Computed values

1. clean Si(001)-2×1 with +1.5% in-plane biaxial strain, reaction N (adatom) + Si (top layer) → N (top layer) + Si (adatom) (an adatom's exchange into the top layer), surface supercell of 2.44 nm²: rev-vdW-DF2//r²SCAN+rVV10 (remark: not checked against measurements; its electronic state is in doubt) activation energy E$_a$ 1.09 eV, reverse reaction barrier measured from an intermediate 0.67 eV
2. H-covered Si(110), reaction PH3(g) + H* → PH2* + H2(g) (exchange with a surface group; the two bonds swap partners) at a surface Si atom, 1.25 nm² cell: r²SCAN+rVV10 (remark: not checked against measurements) adsorption energy prior to reaction, negative for binding -0.14 eV, net reaction energy including product desorption, from separated reactants to separated products -0.17 eV, energy change from separated reactants to products still adsorbed on the surface -0.19 eV, desorption energy of the gas-phase product 0.03 eV
3. low-density a-InGaZnO$_4$ (ρ = 5.24 g/cm³), Ga atom (with a share of the trapped electrons; neighbours O at 1.85, 1.86 and 1.97 Å; nearest metal Ga at 2.67 Å; 1.67 Å from the defect) at an O vacancy (charge 0; the missing O was bonded to 2 Ga and 1 Zn; nearest metals Ga at 1.6 Å, Ga at 1.7 Å, Zn at 2.6 Å, Ga at 3.3 Å and Zn at 3.5 Å): LAK ΔSCF on r²SCAN geometries (remark: not checked against measurements; a learned potential made the glass) Ga 2p BE shift vs. mean Ga BE of the defect-free film -0.25 eV
4. amorphous SiO2 with 4.1 OH per nm², HfCl4 adsorbed on a full inhibitor layer of bis(dimethylamino)dimethylsilane (bound by SiMe2(NMe2)2 + H* → SiC4H12N* + C2H7N; 2.1 per nm²), 1.45 nm² cell: r²SCAN+rVV10 (remark: one patch of a glass that a learned potential made; the slab has a lower form) minimum interatomic distance between Cl of the adsorbed molecule and H of the substrate surface 2.38 Å, minimum Hf(molecule)–N(inhibitor) distance 2.51 Å, minimum interatomic distance between Hf of the adsorbed molecule and O of the substrate surface 2.29 Å, z-position of the precursor Hf relative to the top heavy atom of the undisturbed layer -0.4 Å, net Bader charge of the adsorbed molecule -0.09 e
5. SiHOH* dissociation into OH* and SiH* on W(110): harmonic transition-state theory on RPBE//rev-vdW-DF2 base-10 logarithm of the forward reaction rate constant in s⁻¹ at 200 °C 3.4, base-10 logarithm of the forward reaction rate constant in s⁻¹ at 300 °C 5.0, base-10 logarithm of the forward reaction rate constant in s⁻¹ at 400 °C 6.0, log10 of the backward rate constant in site⁻¹ s⁻¹ at 300 °C and unit coverages 6.1
6. Pb$_2$ZrTiO$_6$ (#160), W at an interstitial site: r²SCAN (remark: the spin is unsure; a lower state may be missing) μ_W in the PAW sphere at defect charge state q = +2 2.40 μ_B, μ_W in the PAW sphere at defect charge state q = +1 2.04 μ_B, μ_W in the PAW sphere at defect charge state q = 0 1.59 μ_B, μ_W in the PAW sphere at defect charge state q = -1 0.90 μ_B
7. RP Sr$_4$Ti$_3$O$_{10}$, (001) film at -3% biaxial strain, space group Cmce: r²SCAN+rVV10 (remark: not checked against measurements; the Ruddlesden-Popper cell can't hold tilts that may lower it) strain energy relative to the unstrained cell 388.1 meV per formula unit, mean in-plane stress σ$_∥$ (tension positive) -9.6 GPa
8. reaction Ru(MeCp)2* + O* → Ru(MeCp)* + cyclo[C(CH3)(O)CHCHCHCH]* on Ru(0001): harmonic transition-state theory on RPBE//rev-vdW-DF2 (remark: only an estimate, as no saddle converged) log10 of the forward rate constant in s⁻¹ at 200 °C, per site at unit coverages 6.9, log10 of the forward rate constant in s⁻¹ at 300 °C, per site at unit coverages 8.0, log10 of the forward rate constant in s⁻¹ at 400 °C, per site at unit coverages 8.7, log10 of the backward rate constant in site⁻¹ s⁻¹ at 300 °C and unit coverages 4.3
9. AlN(10-10), with one OH on each top Al and one H on each top N, Mo atom (in ClMoO2; bonded to 2 O and Cl, and to 2 O of the surface) of the adsorbed product of the step O-H* + MoO2Cl2 → O-MoO2Cl* + HCl, coverage 1.08 per nm²: r²SCAN on r²SCAN+rVV10 geometries (remark: the surface is metastable, as it has a lower form; the product may have lower forms) atoms-in-molecules (AIM) charge on Mo in the ground state 2.59 e
10. zinc-blende Si$_{0.5}$Ge$_{0.5}$, vacancy–C complex (V$_\text{Si}$–C$_\text{Si}$), an ordered alloy, charge -1, spin 1/2, about Cs symmetry, nucleus: Si with 4 Ge at 2.39 to 2.50 Å, 4.29 Å from the atom with the most spin, mean of 2 alike: DD-PBE0 on HSE06 geometries (remark: the ground state is unsure; may be spin-contaminated; rough, as it's sensitive to the k-mesh; the isotropic part lacks core polarization) ²⁹Si Fermi contact term 0.22 MHz, A$_{dip}$(²⁹Si) (A∥ = A$_{iso}$ + 2A_dip) 0.61 MHz
11. gas-phase reaction BiH2Et → BiH3 + C2H4: CCSD(T)//PBE0-D3(BJ) (remark: not checked against measurements) reaction enthalpy at 298 K 98.8 kJ/mol
12. gaseous Ga(EtCp), name: (ethylcyclopentadienyl)gallium: ωB97X-D3(BJ) minimum center–ligand bond length r(Ga–C) 2.393 Å, longest Ga–C distance from the central atom to a ligand 2.402 Å
13. bare Co(0001) slab, tetrakis(dimethylamido)hafnium adsorbed on a full inhibitor layer of butanethiol (bound by BuSH → C4H9S* + ½ H2; 6.1 per nm²), less one molecule per cell,, in-plane cell area 1.47 nm², pressure of the gas 10 Pa: transition-state theory on optB88-vdW//r²SCAN+rVV10 (remark: not checked against measurements; with estimated vibrations) log10 of the fractional coverage of physisorbed or chemisorbed intact molecules in equilibrium with the gas at 250 °C, not counting reactions -8.4
14. hydroxylated monoclinic HfO2(-111), with 2.3 terminal OH and 2.3 bridging OH per nm², reaction O-H* + O-Hf(C5H5)(NMe2)2* → (O)2Hf(C5H5)(NMe2)* + HNMe2 (later ligand exchange; following O-H* + HfCp(NMe2)3 → O-Hf(C5H5)(NMe2)2* + HNMe2; the grafted Hf is bonded to two O of the surface), 1.31 nm² cell: r²SCAN+rVV10 ZPVE correction to the activation barrier -0.14 eV, ZPE(separated products) − ZPE(initial state) -0.06 eV
15. xenon–platinum neutral-atom pair in isolation, lowest-lying state found, classical elastic scattering, repulsive part of the interaction, vs. relative kinetic energy: scalar-relativistic CCSD(T) (remark: not checked against measurements) σ$_{MT}$(E = 100 eV) 5.79 Å², σ$_{MT}$(E = 300 eV) 3.89 Å², σ$_{MT}$(E = 1000 eV) 2.27 Å², σ$_{MT}$(E = 3000 eV) 1.27 Å²
16. gas-phase dissociation of the loosely bound CF3OCHF2⁻ complex into CHF2O⁻ and CF3, parent molecule: difluoromethyl trifluoromethyl ether: ωB97M-V//ωB97X-D3(BJ) (remark: not checked against measurements) reaction energy for dissociation at 0 K 1.23 eV
17. zinc-blende SiC, vacancy–vacancy complex (V$_\text{C}$–V$_\text{C}$), 3C polytype, charge +1, spin 1/2, about Cs symmetry, nucleus: C with 4 Si at 1.87 to 2.02 Å, 3.43 Å from the atom with the most spin, mean of 2 alike: HSE06 A(¹³C) principal value (smallest in magnitude) 33.5 MHz, middle principal component of the carbon-13 HFC tensor (ordered by magnitude) 33.9 MHz, largest-magnitude principal value of the ¹³C hyperfine tensor 47.3 MHz, core contribution to A$_{iso}$(¹³C) -4.32 MHz
18. an isolated pair of neutral B and Cs atoms, lowest electronic state found, positive if the Cs end is positive: scalar-relativistic r²SCAN dipole moment at a separation of 0.6 Å 0.51 D, dipole moment at a separation of 0.7 Å -1.99 D, dipole moment at a separation of 0.8 Å -0.19 D, dipole moment at a separation of 0.9 Å 0.39 D, dipole moment at a separation of 1 Å 4.01 D, dipole moment at a separation of 1.1 Å 4.98 D
19. single Y adatom on freestanding graphene with a four-atom hole (one C and its three neighbours) passivated by one H per rim atom (6 rim atoms), saddle-point geometry for through-sheet diffusion: r²SCAN+rVV10 out-of-plane distance from the centre plane of the sheet 0.00 Å, electrons lost by Y according to Bader charge analysis 1.50 e, Hirshfeld-partitioned spin magnetization on Y 0.68 μ_B, total spin moment M$_{tot}$ 1 μ_B, d$_{min}$(Y–H) 2.18 Å, d$_{min}$(Y–C) 2.38 Å
20. β-Si3N4(0001) with 6.0 NH2 and 6.0 NH per nm², reaction N-H* + AlMe2(OiPr) → N-AlMe2* + iPrOH (first ligand exchange), 1.50 nm² cell: r²SCAN+rVV10 vacuum-aligned highest occupied eigenvalue of the slab in the final state without any gas-phase product -4.43 eV, slab LUMO energy relative to vacuum after the reaction step (any gaseous product removed) -0.80 eV, change in outward dipole moment per cell from the pre-reaction to the post-reaction surface (any gaseous product removed) -0.15 e Å
21. a-Al$_2$O$_3$ with a surface OH coverage of 7.2 per nm², reaction [C6H13S]* + MoCl5 → Cl* + [C6H13S]MoCl4 at a full inhibitor layer of hexanethiol (bound by HexSH + OH* → C6H13S* + H2O; 4.5 per nm²), less one molecule per cell,, in-plane cell area 1.11 nm², pressure of the gas 10 Pa: transition-state theory on HSE06-D3(BJ)//r²SCAN+rVV10 (remark: not checked against measurements; a higher saddle may lie on the way; from a constrained structure, not a true saddle; in the adsorbed product the ligand only bridges to the surface; one patch of a glass that a learned potential made; the products lie above the transition state; the separated products may be too high; the slab has a lower form; the top may be a constrained point on the way into the layer; with estimated vibrations) log10(r$_{net}$ / s⁻¹) per site at 250 °C, competing reactions neglected 3.9, log10(r$_{net}$ / s⁻¹) per site at 400 °C, competing reactions neglected 2.8, log10(r$_{net}$ / s⁻¹) per site at 550 °C, competing reactions neglected 1.9
22. the gas-phase ion-pair formation e⁻ + ZrF(NMe2) → Zr(NMe2)⁺ (rearranged) + F⁻ + e⁻: PBE0-D3(BJ)//ωB97X-D3(BJ) (remark: not checked against measurements; a ground state's spin is unsure) reaction threshold energy from thermochemistry at 0 K 9.04 eV
23. amorphous In-Ga-Zn-O (In:Ga:Zn = 1:3:2), O atom (bonded to 2 Ga and 1 Zn at 1.85 to 1.92 Å) (the highest in coupling of 3 such), melt-quench model no. 7, without defects: r²SCAN with semicore states (remark: such values missed their lab check; a learned potential made the glass) ¹⁷O NMR quadrupolar coupling parameter C_Q 5.76 MHz
24. bare Mo(110) slab, MoCl5 adsorbed on a full inhibitor layer of imidazole (bound by imidazole → C3H3N2* + ½ H2; 5.9 per nm²), less one molecule per cell,, supercell area of 1.54 nm²: r²SCAN+rVV10 (remark: the adsorbed precursor is ionized, so this holds only at about one per cell) minimum Cl(molecule)–H(inhibitor) distance 2.17 Å, z-position of the precursor Mo relative to the top heavy atom of the undisturbed layer 1.5 Å, net Bader charge of the adsorbed molecule -1.70 e
25. gaseous AsBr, name: arsenic monobromide: ωB97M-V without VV10//ωB97X-D3(BJ) (remark: not checked against measurements) rotationally averaged electronic polarisability in the static limit 7.98 Å3
26. Li2In (Cmcm), r2SCAN structure, axes c < a < b: HSE06 + Boltzmann transport with a constant mean free path (remark: not checked against measurements) orbital magnetoresistance with the field perpendicular to the current (three-axis average, field × mean free path = 100 T nm) 1.8 %, orbital magnetoresistance with the field perpendicular to the current (three-axis average, field × mean free path = 1000 T nm) 35 %, orbital LMR at B × MFP = 100 T nm (mean of three axes) 0.45 %, orbital LMR at B × MFP = 1000 T nm (mean of three axes) 11 %
27. amorphous In-Ga-Zn-O (In:Ga:Zn = 2:2:1), In atom (bonded to 6 O; to 5 O without the defect; 2.70 Å from the defect) at interstitial H (charge +1; as a hydroxyl; nearest metals Ga at 2.4 Å, Zn at 2.6 Å, In at 2.7 Å, Ga at 2.8 Å and In at 2.9 Å): r²SCAN (remark: not checked against measurements; a learned potential made the glass; without the cell's charged background, about 0.2 eV higher per unit of positive charge; with the core hole its sign may differ) In 1s binding energy shift in the initial-state approximation, relative to the In mean in the pristine film 0.09 eV, initial-state In 1s core-level binding energy shift relative to the same atom in the defect-free structure 0.31 eV
28. gaseous CrOCl3, name: trichlorooxochromium: ωB97M-V//ωB97X-D3(BJ) Cr 3d weight in the hole orbital created by vertical ionization 55 %, Cl 3p weight in the hole orbital created by vertical ionization 38 %, root-mean-square radius of the orbital emptied on vertical ionisation 1.5 Å
29. PtAl$_2$(110) (CaF2 structure) with 1 C_ads per cell, surface cell area 148 Å²: PBEsol + Boltzmann transport (remark: the same calculation in r2SCAN missed its lab check on pure metals) drift-momentum loss fraction 1 − p on electron scattering (specular = 0) 0.640, Δρ·d per surface, thick-film limit, averaged over current directions 9.28 μΩ cm nm, dρ/d(1/t) per surface in the thick-film limit, J ∥ [1$\bar{1}$0] 9.04 μΩ cm nm, dρ/d(1/t) per surface in the thick-film limit, J ∥ [001] 9.51 μΩ cm nm, diffuse-scattering cross-section of a single defect 41.8 Å², increase in ρt over the clean surface, normalized to 1 defect per nm² 6.06 μΩ cm nm
30. silyl-transfer reaction WF$_6$ + SiH$_2$Cl$_2$ → W(SiHCl$_2$)F$_5$ + HF in the gas phase: transition-state theory with Eckart tunneling on PBE0-D3(BJ)//ωB97X-D3(BJ) (remark: not checked against measurements) log10 k at 100 °C (high-pressure limit, k in cm³ molecule⁻¹ s⁻¹) -42.0, log10 k at 200 °C (high-pressure limit, k in cm³ molecule⁻¹ s⁻¹) -36.2, log10 k at 300 °C (high-pressure limit, k in cm³ molecule⁻¹ s⁻¹) -32.3, log10 k at 400 °C (high-pressure limit, k in cm³ molecule⁻¹ s⁻¹) -29.5
31. lithium–yttrium neutral-atom pair in isolation, lowest electronic state identified: scalar-relativistic r²SCAN gap from the lowest to the next electron configuration found with the atoms 2.4 Å apart 0.42 eV
32. silyl-transfer reaction MoI$_4$ + SiH$_4$ → Mo(SiH$_3$)I$_3$ + HI in the gas phase: transition-state theory with Eckart tunneling on ωB97M-V//ωB97X-D3(BJ) (remark: not checked against measurements) log10 k at 100 °C (high-pressure limit, k in cm³ molecule⁻¹ s⁻¹) -29.7, log10 k at 200 °C (high-pressure limit, k in cm³ molecule⁻¹ s⁻¹) -25.9, log10 k at 300 °C (high-pressure limit, k in cm³ molecule⁻¹ s⁻¹) -23.4, log10 k at 400 °C (high-pressure limit, k in cm³ molecule⁻¹ s⁻¹) -21.6